| crystal | symmetry | case | theory | DOS within ~0.4 eV of EF [states/eV per atom] |
|---|---|---|---|---|
| RhCu2Al4 | Cmmm | neutral vacant Al site (Va(Al)) (12-fold site), periodic cell with 42 atoms | PBEsol | 0.266 |
| TaW2Mo3 | P4/mmm | - | HSE06 | 0.391 |